Computed values

compound & space group & functional & magnetization M [μ_B/atom] \\
\hline
monoclinic bismuth manganese sulfide Bi$_{3}$MnS$_{6}$ & P2$_{1}$/m, no. 11 & r2SCAN meta-GGA & 0.0 \\
tetragonal VNiAu intermetallic & I4mm, no. 107 & r2SCAN meta-GGA & 0.0 \\
V15MoFe4 & P4/mmm & r2SCAN meta-GGA & 0.0 \\
BaW2O6 & C2/m & r²SCAN+U & 0.2 \\
rhombohedral calcium molybdenum fluoride CaMoF$_{6}$ & R-3, no. 148 & r²SCAN+U & 0.2 \\
monoclinic sodium calcium neptunium oxide Na$_{2}$CaNpO$_{4}$ & P2/m, no. 10 & r²SCAN+U & 0.4 \\
orthorhombic Am$_{2}$CO$_{5}$ & Cmcm, no. 63 & r2SCAN meta-GGA & 1.5 \\
trigonal potassium magnesium uranium bromide KMgUBr$_{6}$ & P-31c, no. 163 & r²SCAN+U & 0.3 \\
monoclinic sodium uranium neptunium selenide Na$_{2}$UNp$_{2}$Se$_{6}$ & C2/m, no. 12 & r²SCAN+rVV10 & 0.9 \\
rhombohedral sodium gadolinium selenide NaGdSe$_{2}$ & R-3m, no. 166 & r²SCAN+rVV10 & 0.0 \\
TlFePuO6 & P-31c & r2SCAN meta-GGA & 0.0 \\
Sr2Bi2CuO6 & Cccm & r²SCAN+rVV10 & 0.0 \\
Ba3VO6 & Cmc21 & r2SCAN meta-GGA & 0.1 \\
trigonal VCrAl intermetallic & P3m1, no. 156 & r2SCAN meta-GGA & 0.0 \\
tetragonal cerium nickel copper silicide Ce$_{2}$Ni$_{3}$CuSi$_{4}$ & P-4m2, no. 115 & r2SCAN meta-GGA & 0.0 \\
monoclinic lithium copper neptunium oxide Li$_{4}$CuNpO$_{6}$ & C2, no. 5 & r2SCAN meta-GGA & 0.0 \\